Computed values

r2SCAN run on Mg2Ir2LiZn3 in #21 finished: ρ_calc = 9.234 g/cm³, avg. NN distance rNN = 2.680 Å, lattice constant a = 5.473 Å, lattice parameter b = 7.645 Å, unit cell dimension c = 5.468 Å, Zn–neighbour distance averaged over the 12 closest atoms = 2.725 Å